DFT results

At the HSE06 on r²SCAN geometries level, an In atom (bonded to 5 O; to 6 O without the defect; 2.74 Å from the defect) at an O vacancy holding one H (charge -1; as H on metal; the missing O was bonded to 4 In; nearest metals In at 1.9 Å, In at 2.0 Å, In at 2.5 Å, In at 2.7 Å and Ga at 3.6 Å) in amorphous InGaZnO4 of low density (5.53 g/cm³) (remark: such values missed their lab check, which had only other elements; a learned potential made the glass; metals trap two of the electrons, and in HSE06 such forms are almost never as stable as charge +1; includes a lasting rearrangement of the glass) shows a ¹¹⁵In nuclear quadrupole coupling constant (C_Q) of 234 MHz.
At the PBE0-D3(BJ)//ωB97X-D3(BJ) level, gaseous RuH2F2 (name: difluorodihydridoruthenium) (remark: the singlet is spin-contaminated, so the true gap is probably about twice this) shows a singlet–triplet splitting ΔEST (singlet minus triplet, no ZPE) of 0.39 eV.